DFT results

| crystal | symmetry | theory | result |
|---|---|---|---|
| orthorhombic Ba3GeS5 | Pnma, orthorhombic | r²SCAN+rVV10 | E(VB) − E(VB−1) 0.00 eV |
| Rb2BiPuS4 | P2/m | r²SCAN+rVV10 | ⟨q_Bader⟩(Rb) 0.80 e; ⟨q_Bader⟩(Bi) 1.37 e; ⟨q_Bader⟩(Pu) 1.83 e; ⟨q_Bader⟩(S) -1.20 e |
| tetragonal V-Mo-Pt compound V2MoPt | P4/mmm, tetragonal | r²SCAN | Fermi-level DOS including spin-orbit effects 0.91 per eV per atom |
| hexagonal Sc-Zn compound ScZn3 | P6_3/mmc, hexagonal | r²SCAN | reflectance at 450 nm 53 %; reflectance at 550 nm 60 %; reflectance at 633 nm 63 %; reflectance at 650 nm 64 % |
| monoclinic Ca-Au-Ga compound Ca3AuGa3 | C2/m, monoclinic | r²SCAN | ⟨q_Bader⟩(Ca) 1.37 e; ⟨q_Bader⟩(Au) -1.41 e; ⟨q_Bader⟩(Ga) -0.89 e |
| monoclinic CuNbO3 (copper niobium oxide) | P2_1/c, monoclinic | r²SCAN | avg. Bader vol. (Cu) 11.3 Å3; avg. Bader vol. (Nb) 9.2 Å3; avg. Bader vol. (O) 11.6 Å3 |
| rhombohedral Ni-Cu compound Ni5Cu3 | R-3m, rhombohedral | r²SCAN | calculated energy gap 0.00 eV |
| orthorhombic Pt2FeGe (platinum iron germanide) | Fmmm, orthorhombic | r²SCAN | Fermi-level DOS projected onto Pt 5d orbitals (per eV per Pt atom) 0.20; Fermi-level DOS projected onto Fe 3d orbitals (per eV per Fe atom) 0.53; Fermi-level DOS projected onto Ge 4s orbitals (per eV per Ge atom) 0.033; Fermi-level DOS projected onto Ge 4p orbitals (per eV per Ge atom) 0.16 |